{"compound": "As4Hf3Sr", "space_group": "P6_3/mmc, No. 194", "system": "neutral vacancy on the As sublattice (next to 6 Hf), simulation box of 48 atoms", "method": "r2SCAN", "mean outward relaxation of the nearest neighbours around the defect [Å]": 0.105, "maximum atomic displacement in the host lattice [Å]": 0.148}